First-principles data

Task: estimate the DFT (r2SCAN) result for MgZr2N3 (space group Pnma).
Answer: average volume of magnesium atoms by Bader partitioning 4.8 Å^3, average volume of zirconium atoms by Bader partitioning 11.0 Å^3 and average volume of nitrogen atoms by Bader partitioning 14.2 Å^3

Q: What does DFT (r2SCAN) give for TiNb₂Ge₂ (space group P4/mbm)?
A: The average volume of titanium atoms by Bader partitioning is 11.7 Å^3, the average volume of niobium atoms by Bader partitioning is 16.4 Å^3 and the average volume of germanium atoms by Bader partitioning is 18.8 Å^3.

Task: estimate the DFT (r2SCAN) result for Nb₃Co₅ (space group Cmmm).
Answer: average volume of niobium atoms by Bader partitioning 13.5 Å^3 and average volume of cobalt atoms by Bader partitioning 13.6 Å^3

Task: estimate the DFT (r2SCAN) result for La₂SiO₄(CN₂) (space group P1̄).
Answer: average volume of lanthanum atoms by Bader partitioning 18.5 Å^3, average volume of silicon atoms by Bader partitioning 2.8 Å^3, average volume of carbon atoms by Bader partitioning 6.6 Å^3, average volume of oxygen atoms by Bader partitioning 15.2 Å^3 and average volume of nitrogen atoms by Bader partitioning 16.8 Å^3

Task: estimate the r²SCAN+rVV10 result for AgBi₂O₃F (space group P2₁/m).
Answer: average volume of silver atoms by Bader partitioning 20.5 Å^3, average volume of bismuth atoms by Bader partitioning 18.6 Å^3, average volume of oxygen atoms by Bader partitioning 13.8 Å^3 and average volume of fluorine atoms by Bader partitioning 13.1 Å^3

Task: estimate the r²SCAN+rVV10 result for HfTe₄Br₆ (space group P1̄).
Answer: average volume of hafnium atoms by Bader partitioning 12.5 Å^3, average volume of tellurium atoms by Bader partitioning 36.2 Å^3 and average volume of bromine atoms by Bader partitioning 37.5 Å^3

Task: estimate the r²SCAN+rVV10 result for RbSnP₂S₇ (space group C2).
Answer: average volume of rubidium atoms by Bader partitioning 29.3 Å^3, average volume of tin atoms by Bader partitioning 18.2 Å^3, average volume of phosphorus atoms by Bader partitioning 10.2 Å^3 and average volume of sulfur atoms by Bader partitioning 30.3 Å^3

Task: estimate the DFT (r2SCAN) result for La₃Zn₂Ge (space group P3̄m1).
Answer: average volume of lanthanum atoms by Bader partitioning 24.8 Å^3, average volume of zinc atoms by Bader partitioning 26.0 Å^3 and average volume of germanium atoms by Bader partitioning 32.6 Å^3

Q: What does DFT (r2SCAN) give for Ca₃YMg₄ (space group P4/mmm)?
A: The average volume of calcium atoms by Bader partitioning is 18.2 Å^3, the average volume of yttrium atoms by Bader partitioning is 25.6 Å^3 and the average volume of magnesium atoms by Bader partitioning is 40.7 Å^3.

Q: What does DFT (r2SCAN) give for Sc₃SiSe₂ (space group Immm)?
A: The average volume of scandium atoms by Bader partitioning is 11.4 Å^3, the average volume of silicon atoms by Bader partitioning is 30.3 Å^3 and the average volume of selenium atoms by Bader partitioning is 29.2 Å^3.

Q: What does DFT (r2SCAN) give for ScMgSn (space group P6₃/mmc)?
A: The average volume of scandium atoms by Bader partitioning is 14.6 Å^3, the average volume of magnesium atoms by Bader partitioning is 6.9 Å^3 and the average volume of tin atoms by Bader partitioning is 44.4 Å^3.

Q: What does DFT (r2SCAN) give for Y₂GaP (space group Cmcm)?
A: The average volume of yttrium atoms by Bader partitioning is 16.5 Å^3, the average volume of gallium atoms by Bader partitioning is 28.7 Å^3 and the average volume of phosphorus atoms by Bader partitioning is 32.6 Å^3.

Q: What does DFT (r2SCAN) give for Ce₂Fe₁₇N₃ (space group R3̄m)?
A: The average volume of cerium atoms by Bader partitioning is 18.4 Å^3, the average volume of iron atoms by Bader partitioning is 12.5 Å^3 and the average volume of nitrogen atoms by Bader partitioning is 9.8 Å^3.

Q: What does DFT (r2SCAN) give for V₂FeRuSb₂ (space group Pm)?
A: The average volume of vanadium atoms by Bader partitioning is 11.7 Å^3, the average volume of iron atoms by Bader partitioning is 14.5 Å^3, the average volume of ruthenium atoms by Bader partitioning is 20.0 Å^3 and the average volume of antimony atoms by Bader partitioning is 23.0 Å^3.

Task: estimate the DFT (r2SCAN) result for Pd₈Ga (space group I4/mmm).
Answer: average volume of palladium atoms by Bader partitioning 15.2 Å^3 and average volume of gallium atoms by Bader partitioning 11.6 Å^3

Q: What does DFT (r2SCAN) give for Mg₃HfPt₂ (space group Pmc2₁)?
A: The average volume of magnesium atoms by Bader partitioning is 6.3 Å^3, the average volume of hafnium atoms by Bader partitioning is 15.2 Å^3 and the average volume of platinum atoms by Bader partitioning is 38.4 Å^3.

Task: estimate the DFT (r2SCAN) result for Ac2BrF5 (space group Immm).
Answer: average volume of actinium atoms by Bader partitioning 21.4 Å^3, average volume of bromine atoms by Bader partitioning 39.4 Å^3 and average volume of fluorine atoms by Bader partitioning 15.6 Å^3

Task: estimate the r²SCAN+rVV10 result for C32H28Br2CuN4 (space group P-1).
Answer: average volume of nitrogen atoms by Bader partitioning 11.3 Å^3, average volume of hydrogen atoms by Bader partitioning 6.4 Å^3, average volume of copper atoms by Bader partitioning 12.4 Å^3, average volume of carbon atoms by Bader partitioning 10.7 Å^3 and average volume of bromine atoms by Bader partitioning 38.5 Å^3

Task: estimate the DFT (r2SCAN) result for Sc₃As (space group Pnma).
Answer: average volume of scandium atoms by Bader partitioning 18.6 Å^3 and average volume of arsenic atoms by Bader partitioning 31.1 Å^3

Task: estimate the DFT (r2SCAN) result for MgRh₂Sn (space group P4/mmm).
Answer: average volume of magnesium atoms by Bader partitioning 5.1 Å^3, average volume of rhodium atoms by Bader partitioning 20.3 Å^3 and average volume of tin atoms by Bader partitioning 16.5 Å^3

Q: What does DFT (r2SCAN) give for Ni₆ZnAl₃ (space group P2₁/m)?
A: The average volume of nickel atoms by Bader partitioning is 14.4 Å^3, the average volume of zinc atoms by Bader partitioning is 11.2 Å^3 and the average volume of aluminum atoms by Bader partitioning is 5.6 Å^3.

Q: What does r²SCAN+rVV10 give for Cu2C3N3H5I2 (space group P-1)?
A: The average volume of copper atoms by Bader partitioning is 14.2 Å^3, the average volume of carbon atoms by Bader partitioning is 10.5 Å^3, the average volume of nitrogen atoms by Bader partitioning is 10.8 Å^3, the average volume of hydrogen atoms by Bader partitioning is 6.6 Å^3 and the average volume of iodine atoms by Bader partitioning is 44.5 Å^3.

Q: What does DFT (r2SCAN) give for Ti₅Ir₄Ga (space group P4/mmm)?
A: The average volume of titanium atoms by Bader partitioning is 9.5 Å^3, the average volume of iridium atoms by Bader partitioning is 21.4 Å^3 and the average volume of gallium atoms by Bader partitioning is 17.6 Å^3.

Q: What does r²SCAN+rVV10 give for SrCuBi₂ (space group I4/mmm)?
A: The average volume of strontium atoms by Bader partitioning is 19.8 Å^3, the average volume of copper atoms by Bader partitioning is 16.9 Å^3 and the average volume of bismuth atoms by Bader partitioning is 36.8 Å^3.

Task: estimate the DFT (r2SCAN) result for ScTaGa (space group P4/nmm).
Answer: average volume of scandium atoms by Bader partitioning 12.3 Å^3, average volume of tantalum atoms by Bader partitioning 19.2 Å^3 and average volume of gallium atoms by Bader partitioning 26.5 Å^3

Q: What does DFT (r2SCAN) give for Sc₂Pt₉Zn (space group P4/mmm)?
A: The average volume of scandium atoms by Bader partitioning is 9.0 Å^3, the average volume of platinum atoms by Bader partitioning is 17.5 Å^3 and the average volume of zinc atoms by Bader partitioning is 9.9 Å^3.

Task: estimate the DFT (r2SCAN) result for NaTbP₂S₆ (space group P1̄).
Answer: average volume of sodium atoms by Bader partitioning 10.3 Å^3, average volume of terbium atoms by Bader partitioning 16.3 Å^3, average volume of phosphorus atoms by Bader partitioning 10.6 Å^3 and average volume of sulfur atoms by Bader partitioning 30.0 Å^3

Q: What does r²SCAN+rVV10 give for C₁₀H₈Cl₂CuN₂ (space group C2/c)?
A: The average volume of nitrogen atoms by Bader partitioning is 12.7 Å^3, the average volume of hydrogen atoms by Bader partitioning is 6.0 Å^3, the average volume of copper atoms by Bader partitioning is 11.3 Å^3, the average volume of carbon atoms by Bader partitioning is 10.0 Å^3 and the average volume of chlorine atoms by Bader partitioning is 30.8 Å^3.

Task: estimate the r²SCAN+rVV10 result for Y₄GeSb₂Te (space group P2/m).
Answer: average volume of yttrium atoms by Bader partitioning 16.7 Å^3, average volume of germanium atoms by Bader partitioning 37.2 Å^3, average volume of antimony atoms by Bader partitioning 41.5 Å^3 and average volume of tellurium atoms by Bader partitioning 40.0 Å^3

Task: estimate the DFT (r2SCAN) result for La2GeO2S3 (space group Pnma).
Answer: average volume of lanthanum atoms by Bader partitioning 19.3 Å^3, average volume of germanium atoms by Bader partitioning 12.5 Å^3, average volume of oxygen atoms by Bader partitioning 13.1 Å^3 and average volume of sulfur atoms by Bader partitioning 27.0 Å^3

Task: estimate the DFT (r2SCAN) result for YSc₂B₆ (space group P6/mmm).
Answer: average volume of yttrium atoms by Bader partitioning 12.6 Å^3, average volume of scandium atoms by Bader partitioning 9.8 Å^3 and average volume of boron atoms by Bader partitioning 10.8 Å^3

Q: What does r²SCAN+rVV10 give for C10H10O4 (space group P-1)?
A: The average volume of carbon atoms by Bader partitioning is 9.1 Å^3, the average volume of hydrogen atoms by Bader partitioning is 5.7 Å^3 and the average volume of oxygen atoms by Bader partitioning is 16.1 Å^3.